FePd3 in R-3m | r²SCAN | density: 10.82 g cm⁻³ | E_hull (compound itself excluded from the hull): 6 meV per atom | energy of cohesion: 4.39 eV/atom | DOS at E_F: 0.48 per eV per atom
wurtzite-stannite Cu2HgSiSe4 | r²SCAN | density: 6.19 g cm⁻³ | E_hull (compound itself excluded from the hull): -3 meV per atom | energy of cohesion: 3.23 eV/atom; vs experimental value: density = 6.248 g/cm³ (wurtz-stannite, 300 K, X-ray)
CuAu2TaTe4 in P-42m | r²SCAN | density: 8.12 g cm⁻³ | energy of cohesion: 3.76 eV/atom
Li2Ge3B12 in P4_2/mmc, tetragonal | r²SCAN | density: 3.69 g cm⁻³ | E_hull (compound itself excluded from the hull): 207 meV per atom | energy of cohesion: 5.21 eV/atom | DOS at E_F: 0.01 per eV per atom
Sr3PbCu8O8 in P-1, triclinic | r2SCAN+U | density: 6.24 g cm⁻³ | E_hull (compound itself excluded from the hull): 21 meV per atom
Pb4Lu2O7 in I4, tetragonal, non-spin-polarized | r²SCAN | density: 8.48 g cm⁻³ | energy of cohesion: 5.26 eV/atom
Zn4Sn3O10 in P-42_1m, tetragonal | r²SCAN | density: 6.45 g cm⁻³ | E_hull (compound itself excluded from the hull): 84 meV per atom | energy of cohesion: 4.27 eV/atom
TlGaAl2As4 in Pmn2_1, orthorhombic | r2SCAN+rVV10 | density: 5.38 g cm⁻³ | E_hull (compound itself excluded from the hull): 45 meV per atom | energy of cohesion: 3.51 eV/atom
ordered Zr0.5Ti0.5O2 in I4_1/amd, tetragonal | r2SCAN+U | density: 4.56 g cm⁻³ | E_hull (compound itself excluded from the hull): 108 meV per atom; vs experimental value: Zr0.5Ti0.5O2 (orthorhombic, Pbcn): density = 5.15 g/cm³ (theoretical density from unit cell)
SnGeTeSe in P2_1/m, monoclinic | r2SCAN+rVV10 | density: 6.01 g cm⁻³ | E_hull (compound itself excluded from the hull): 34 meV per atom | energy of cohesion: 3.40 eV/atom
SrRh2O4 in Pnma, orthorhombic | r²SCAN | density: 7.38 g cm⁻³ | E_hull (compound itself excluded from the hull): -36 meV per atom | energy of cohesion: 5.04 eV/atom
InAlSe3 in Cm, monoclinic | r2SCAN+rVV10 | density: 4.69 g cm⁻³ | E_hull (compound itself excluded from the hull): 28 meV per atom | energy of cohesion: 3.72 eV/atom
Ca3HfSn2N6 in P-3m1, trigonal | r2SCAN+rVV10 | density: 6.64 g cm⁻³ | E_hull (compound itself excluded from the hull): 0 meV per atom | energy of cohesion: 5.18 eV/atom
MoSiSe2S2 in P3m1, trigonal | rev-vdW-DF2 | density: 4.92 g cm⁻³ | E_hull (compound itself excluded from the hull): 32 meV per atom
SnTaS2 in P6_3/mmc, hexagonal | r²SCAN | density: 7.18 g cm⁻³ | E_hull (compound itself excluded from the hull): 3 meV per atom | energy of cohesion: 5.23 eV/atom | DOS at E_F: 0.26 per eV per atom
CuPt3O4 in Cmmm, orthorhombic | r2SCAN+U | density: 11.95 g cm⁻³ | E_hull (compound itself excluded from the hull): 41 meV per atom | DOS at E_F: 0.41 per eV per atom
WON in P2_1/c, monoclinic | r²SCAN | density: 10.59 g cm⁻³ | E_hull (compound itself excluded from the hull): 62 meV per atom | energy of cohesion: 6.48 eV/atom
Ba2Zn2BrF7 in P2_1/m, monoclinic | r²SCAN | density: 5.26 g cm⁻³ | E_hull (compound itself excluded from the hull): 11 meV per atom | energy of cohesion: 4.42 eV/atom
TiCuSn in P63mc | r2SCAN+rVV10 | density: 7.69 g cm⁻³ | E_hull (compound itself excluded from the hull): 9 meV per atom | energy of cohesion: 4.44 eV/atom | DOS at E_F: 0.40 per eV per atom
Ti11N20 in P4/mmm, tetragonal | r²SCAN | density: 4.03 g cm⁻³ | E_hull (compound itself excluded from the hull): 130 meV per atom | energy of cohesion: 6.04 eV/atom | DOS at E_F: 0.40 per eV per atom
LiSc2Au in F-43m, cubic | r²SCAN | density: 6.78 g cm⁻³ | E_hull (compound itself excluded from the hull): 238 meV per atom | energy of cohesion: 3.56 eV/atom
TiTaNiAl5 in Pmm2, orthorhombic | r²SCAN | density: 5.93 g cm⁻³ | energy of cohesion: 4.83 eV/atom | DOS at E_F: 0.328 per eV per atom
SrCa2O3 in P-3m1, trigonal | r²SCAN | density: 4.02 g cm⁻³ | E_hull (compound itself excluded from the hull): 25 meV per atom | energy of cohesion: 5.53 eV/atom
FeNi6Zn in P4/mmm, tetragonal | r²SCAN | density: 9.02 g cm⁻³ | E_hull (compound itself excluded from the hull): 5 meV per atom | energy of cohesion: 4.36 eV/atom | DOS at E_F: 0.53 per eV per atom
CuNi4O5 in C2/m | r2SCAN+U+rVV10 | density: 6.89 g cm⁻³ | E_hull (compound itself excluded from the hull): 36 meV per atom
Ta2Mo3N2 in I4/mmm, tetragonal | r²SCAN | density: 12.51 g cm⁻³ | E_hull (compound itself excluded from the hull): 49 meV per atom | DOS at E_F: 0.45 per eV per atom
LuRuSi3 in Cmmm, orthorhombic | r²SCAN | density: 6.92 g cm⁻³ | E_hull (compound itself excluded from the hull): 111 meV per atom | energy of cohesion: 5.50 eV/atom | DOS at E_F: 0.51 per eV per atom
BaZnSb2 in I4/mmm | r2SCAN+rVV10 | density: 6.23 g cm⁻³ | E_hull (compound itself excluded from the hull): 7 meV per atom | energy of cohesion: 3.12 eV/atom | DOS at E_F: 0.13 per eV per atom; vs experimental value: density = 6.12 g/cm³ (SrZnBi2 type, single crystal, X-ray density, X-ray diffraction)
Ca10Cr4O17(PO4)2 in P1, triclinic | r2SCAN+U | density: 3.25 g cm⁻³ | E_hull (compound itself excluded from the hull): 21 meV per atom
In5F12 in Im-3 | r2SCAN+rVV10 | density: 4.52 g cm⁻³ | E_hull (compound itself excluded from the hull): 101 meV per atom | energy of cohesion: 3.98 eV/atom | DOS at E_F: 0.12 per eV per atom
Mg2HgCdS4 in Pmm2, orthorhombic | r²SCAN | density: 4.23 g cm⁻³ | E_hull (compound itself excluded from the hull): 26 meV per atom | energy of cohesion: 3.16 eV/atom
SnGe4Te5 in Cm | r2SCAN+rVV10 | density: 6.19 g cm⁻³ | E_hull (compound itself excluded from the hull): 29 meV per atom | energy of cohesion: 3.31 eV/atom